Calculated properties

compound & system & method & remark & result \\
\hline
bare Mo(110) surface & reaction Cl* + H* → HCl (ligand's removal by adsorbed hydrogen; following HCl → Cl* + H*), slab model with a 1.12 nm² lateral cell & RPBE//r2SCAN+rVV10 & not checked against measurements & reaction energy (to the separated products) 2.19 eV \\
the coincidence interface of Al(111) with N-terminated TiN(111) & matched at 13:12 surface cells, rotated by 16.1°, TiN strained by -1.7% and -1.7% & RPBE & the same calculation in r2SCAN missed its lab check; an idealized interface; the clean interface may be only metastable & work of adhesion 3.03 J/m²; work of separation (each face keeping its interfacial atoms) 3.33 J/m² \\